DFT results

Q: What does r2SCAN+D3(BJ) give for As substituting for S (next to 3 Nb) in NbMoSSe3 [P3m1] (1 in 6)?
A: The density of states within about 0.4 eV of the Fermi level is 0.368 states/eV per atom.

Task: estimate the vdW-DF-C09 result for an ultrathin sheet of monoclinic NbLuSe6 [Pm, monoclinic] (1 ML) (remark: doubtful: it includes the strain energy of another functional's geometry).
Answer: formation energy -0.8 eV per atom

Q: What does r2SCAN give for the neutral Si self-interstitial in monoclinic ordered Ge0.9Si0.1 [Cm, monoclinic] (supercell of 30 atoms, under silicon-rich conditions) (remark: doubtful: it includes the strain energy of another functional's geometry)?
A: The formation energy is 4.2 eV.

Task: estimate the r2SCAN result for the (010) surface of orthorhombic MoGeO4 [Cmmm, orthorhombic] (13.4 Å thick layer) (remark: not the ground state).
Answer: magnetic moment 0.2 μB per atom

Task: estimate the MACE-MPA-0 (machine-learned potential) result for the (110) surface of cubic indium nitride [F-43m, cubic] (10.7 Å thick layer).
Answer: surface energy 1.3 J/m²

Task: estimate the PBE result for a neutral P interstitial in In3GaP2As2 [Pm] (32-atom cell, from the pure elements) (remark: doubtful: it includes the strain energy of another functional's geometry).
Answer: formation energy 2.1 eV

Task: estimate the r2SCAN+D3(BJ) result for triclinic Sn2S2SeTe [P1, triclinic] (remark: doubtful: the average over energy may be far from the value at the Fermi level itself, and can even change the other way).
Answer: density of states within about 0.4 eV of the Fermi level 0.102 states/eV per atom

Task: estimate the PBE result for Ta2Mo3 [Fmmm].
Answer: volume 17 Å³ per atom

Q: What does PBE+D3(BJ) give for a sheet of Hg6Si2O7?
A: The electron affinity is 3.4 eV.

Task: estimate the PBE+D3 result for monoclinic BiLiCl4 [C2/m, monoclinic] (remark: doubtful: it includes the strain energy of another functional's geometry).
Answer: formation energy -1.4 eV per atom

Task: estimate the PBE result for Ca2Be4As3P [Cm] (remark: doubtful).
Answer: mean electronic relative permittivity 10.19 and long-wavelength refractive index (mean over directions) 3.192

Task: estimate the PBEsol result for N on the O site (next to 2 Mg and 2 Ti) in orthorhombic TiZrMgO5 [Amm2, orthorhombic] (N doping level: 10%).
Answer: net spin moment of the cell 1 μB

Q: What does PET-OMat-S (machine-learned potential) give for an ultrathin sheet of monoclinic ordered Sn0.5Ge0.5Se2 [P2/m, monoclinic] (1 ML) (remark: doubtful: it includes the strain energy of another functional's geometry)?
A: The formation energy is -0.2 eV per atom.

Q: What does MACE-MPA-0 (machine-learned potential) give for Te on the Sb site (next to 1 Ga and 3 In) in monoclinic ordered In0.5Ga0.5Sb [Cm, monoclinic] (+2% biaxial strain in the (11-20) plane (cubic {110}), 1 in 18 substituted)?
A: The substitution energy is -0.4 eV.

Q: What does PBE give for the (11-20) surface of TaNb3N4 [P-6m2] (4.5 Å film)?
A: The work function is 4.0 eV.

Task: estimate the PBEsol result for the (100) surface of monoclinic Pb4S2SeTe [C2/m, monoclinic] (14.1 Å thick layer).
Answer: electron affinity 4.3 eV

Q: What does SCAN give for the (100) surface of orthorhombic GeSi5 [Imm2, orthorhombic] (5.8 Å film with H-terminated surfaces)?
A: The ionization energy is 5.0 eV.

Q: What does PET-OMat-S (machine-learned potential) give for CeFe2Si2 [I4/mmm]?
A: The formation energy is -0.7 eV per atom.

Q: What does PBE give for orthorhombic Zr3WSe8 [Pmm2, orthorhombic] (remark: doubtful: it includes the strain energy of another functional's geometry)?
A: The formation energy is -1.0 eV per atom.

Task: estimate the PBEsol result for a neutral Se vacancy in pyrite-type ZnSe2 [Pa-3] (24-atom cell).
Answer: mean outward shift of the defect site's first shell of neighbours 0.072 Å and largest shift of a host atom 0.256 Å

Task: estimate the PET-OMat-S (machine-learned potential) result for rhombohedral ordered PbS0.8Te0.2 [R-3m, rhombohedral].
Answer: elastic constant C44 38.76 GPa, Poisson's ratio (Hill average) 0.273, longitudinal speed of sound in a polycrystal 3.276 km/s, transverse speed of sound in a polycrystal 1.830 km/s and elastic Debye temperature 198.3 K

Task: estimate the PBEsol result for the (11-20) surface of Hg2SSe [P3m1] (10.6 Å film).
Answer: theoretical smallest direct gap 0.556 eV

Task: estimate the PBEsol result for the (100) surface of orthorhombic SnGeSi [Imm2, orthorhombic] (4.1 Å film with H-terminated surfaces).
Answer: ionization energy 4.8 eV

Q: What does r2SCAN give for triclinic SnZrGe2O8 [P-1, triclinic]?
A: The shear modulus (Hill average) is 131.4 GPa, the Young's modulus (Hill average) is 335.2 GPa, the Poisson's ratio (Hill average) is 0.276, the longitudinal speed of sound in a polycrystal is 7.963 km/s, the transverse speed of sound in a polycrystal is 4.432 km/s and the elastic Debye temperature is 682.1 K.